First-principles data

When a nearest-neighbor In$_{\mathrm{Si}}$–In$_{\mathrm{Si}}$ pair in Si (silicon) (charge -1, spin 1/2, about D3d symmetry, nucleus: Si with 4 Si at 2.33 to 2.36 Å, 3.92 Å from the atom with the most spin, mean of 12 alike) is calculated with HSE06 (remark: the isotropic part lacks core polarization), the isotropic ²⁹Si hyperfine parameter A$_{iso}$ is 0.54 MHz and the ²⁹Si anisotropic HFCC A$_{aniso}$ (A∥ = A$_{iso}$ + 2A_aniso) is 0.13 MHz.
When a nearest-neighbor Ge$_{\mathrm{Si}}$–P$_{\mathrm{Si}}$ pair in quartz (silicon dioxide) (P3$_2$21, trigonal) (charge 0, spin 1/2, about C1 symmetry, nucleus: Si with 4 O at 1.60 to 1.62 Å, 3.19 Å from the atom with the most spin) is calculated with r²SCAN on HSE06 geometries (remark: this charge is never the stable one; the isotropic part lacks core polarization), the isotropic ²⁹Si hyperfine parameter A$_{iso}$ is -32.5 MHz and the ²⁹Si anisotropic HFCC A$_{aniso}$ (A∥ = A$_{iso}$ + 2A_aniso) is -1.74 MHz.
We ran r²SCAN on HSE06 geometries on the point defect Hf$_{\mathrm{Si}}$ in β-silicon nitride (charge -1, spin 1/2, about Cs symmetry, nucleus: Si with 4 N at 1.65 to 1.75 Å, 3.06 Å from the atom with the most spin, mean of 2 alike) (remark: the isotropic part lacks core polarization) and found that its isotropic ²⁹Si hyperfine parameter A$_{iso}$ is -66.4 MHz and its ²⁹Si anisotropic HFCC A$_{aniso}$ (A∥ = A$_{iso}$ + 2A_aniso) is -3.16 MHz.
When the point defect Co$_{\mathrm{Si}}$ in 4H-silicon carbide (P6$_3$mc, hexagonal) (4H polytype, charge -2, spin 3/2, on the hexagonal site of Si, about C3v symmetry, nucleus: Si with 4 C at 1.82 to 1.91 Å, 3.07 Å from the atom with the most spin, mean of 3 alike) is calculated with PBEsol on HSE06 geometries (remark: the isotropic part lacks core polarization), the isotropic ²⁹Si hyperfine parameter A$_{iso}$ is -5.28 MHz and the ²⁹Si anisotropic HFCC A$_{aniso}$ (A∥ = A$_{iso}$ + 2A_aniso) is -0.50 MHz.